Calculated properties

α-cristobalite SiO2(101) slab bearing 4.9 single silanols (≡Si-OH) per square nanometer of surface, band of the O-H stretch of weakly hydrogen-bonded OH bonded to Si (3 modes per cell) at the reacting site after the step O-SiMe3* + WF6 → O-WF5* + SiMe3F (earlier: SiMe3(NMe2) binds at O-H and loses NMe2 as HNMe2), lateral cell size 1.6 nm²
functional: PBEsol
remark: not checked against measurements; the product may have lower forms
integrated IR absorption intensity per cell, polarised along the surface normal: 65 km/mol

pristine (001) facet of m-HfO2, C atom (in C2H5; bonded to 3 H and C) of reacted AlEt3 (split into C4H10Al (on Hf and O) and C2H5 (on Hf)), 0.95 nm⁻² coverage
functional: r2SCAN on r2SCAN+rVV10 geometries
remark: the surface is metastable, as it has a lower form; other products may be lower
net Bader charge of the carbon atom in the ground state: 0.11 e
net Bader charge of the core-ionized carbon atom, core-hole charge included: -1.09 e
adsorbate Bader electron gain in the core-hole state (overstates charge transfer): 0.18